First-principles data

[r2SCAN] cubic trimanganese silicide (Mn3Si) [#223]: net magnetization = 1.26 Bohr magnetons per atom
[LDA] tetragonal ZnFeSb [#129], with the lattice vectors of CuFeSb: net magnetization = 0.62 Bohr magnetons per atom
[LDA] tetragonal In2MnSnS4 [#121]: net magnetization = 0.00 Bohr magnetons per atom
[r2SCAN+D3(BJ)] Hf2VS2Se4 [P3m1]: net magnetization = 0.12 Bohr magnetons per atom
[HSE12] L12 Ni3In: net magnetization = 0.37 Bohr magnetons per atom
[LAK] L12 VPd3, +1.5% [111] uniaxial strain (remark: not the ground state; doubtful): net magnetization = 0.38 Bohr magnetons per atom
[LDA] full-Heusler MnCo2Ge, biaxially strained by -4.5% in the (001) plane, cell otherwise fixed: net magnetization = 1.22 Bohr magnetons per atom [experiment: unstrained MnCo2Ge (L21, Fm-3m): saturation moment per atom 1.28 μB (spontaneous magnetisation at 4.2 or 5 K)]
[OFR2] tetragonal FeNi3 [#139], with the lattice vectors of FePd3: net magnetization = 1.30 Bohr magnetons per atom [experiment: unstrained FeNi3 (Cu3Au type, Pm-3m): saturation moment per atom 1.2 μB (ordered, approximate)]
[MS-B86bl] Ba3Ti2Te6 [I4/mmm]: net magnetization = 0.17 Bohr magnetons per atom
[optB88-vdW] tetragonal Co2Ni4In2BC [#139], with the lattice vectors of Ir2Ni4In2BC: net magnetization = 0.18 Bohr magnetons per atom
[r2SCAN+rVV10] hexagonal iron germanide, -2.4% [1-100] uniaxial strain: net magnetization = 1.07 Bohr magnetons per atom [experiment: unstrained FeGe (B20, P213): saturation moment per atom 0.5 μB (bulk, field-saturated helimagnet)]
[HSE06] LuMnNiGe2 [I-4m2]: net magnetization = 0.88 Bohr magnetons per atom
[MN15-L] orthorhombic Co2MnNiB2 [#42], +2.25% shear deformation between [001] and [100] (remark: doubtful): net magnetization = 0.22 Bohr magnetons per atom
[PBEsol+U] tetragonal EuLiSF [#129]: net magnetization = 1.75 Bohr magnetons per atom
[TM] ScMn3Pb2 [P-3m1] (remark: not the ground state): net magnetization = 1.08 Bohr magnetons per atom
[PBEsol+SOC] tetragonal Ti2FeIr2PtAl2 [#115]: net magnetization = 0.05 Bohr magnetons per atom
[PBEsol+SOC] trigonal W2MnSe4Te2 [#156] (remark: not the ground state): net magnetization = 0.23 Bohr magnetons per atom
[rMS-RPBEl] cubic V4SiSe8 [#216]: net magnetization = 0.31 Bohr magnetons per atom
[DD-PBE0] monoclinic PbMnBr2I2 [#12], with the lattice vectors of PbCdBr2I2: net magnetization = 0.83 Bohr magnetons per atom
[HSE06] rhombohedral copper chromium diselenide (CuCrSe2) [#160], under an applied pressure of 15 GPa: net magnetization = 0.75 Bohr magnetons per atom
[mBEEF] tetragonal GdSnN [#129], under an applied pressure of 1 GPa: net magnetization = 2.20 Bohr magnetons per atom
[WC] triclinic CsVSSe2 [#2]: net magnetization = 0.17 Bohr magnetons per atom
[TM] HfFe4Pd [F-43m]: net magnetization = 1.44 Bohr magnetons per atom
[HSE06] tetragonal LuCoPO [#129], biaxially strained by +1.5% in the (001) plane, cell otherwise fixed: net magnetization = 0.16 Bohr magnetons per atom
[WC] orthorhombic GdBr2I [#63]: net magnetization = 1.75 Bohr magnetons per atom
[WC] triclinic Mn2WCo3Pt3Ni3 [#2]: net magnetization = 0.96 Bohr magnetons per atom
[r2SCAN] L12 CrNi3, uniaxially strained by +2% along [001], zero transverse strain: net magnetization = 0.55 Bohr magnetons per atom
[PBEsol] L12 CrPd3 [Pm-3m] (remark: not the ground state): net magnetization = 0.62 Bohr magnetons per atom
[optB88-vdW] TiZrVSe6 [R3]: net magnetization = 0.13 Bohr magnetons per atom
[LAK] CaCoS2O8 [C2/m]: net magnetization = 0.25 Bohr magnetons per atom
[BEEF-vdW] rhombohedral LaFeO3 [R-3c], +2.4% biaxial strain in the (0001) plane, other dimensions held: net magnetization = 0.79 Bohr magnetons per atom [experiment: unstrained LaFeO3 (orthorhombic perovskite, Pnma): saturation moment per atom 0.0088 μB (single crystal, in a saturating field, weak ferromagnetic moment of canted antiferromagnet, bulk)]
[HSEsol] trigonal HfRePtSe6 [#156], with the lattice vectors of HfZrPtSe6 (remark: doubtful: a missing or small moment may come from starting with too little spin, or none): net magnetization = 0.00 Bohr magnetons per atom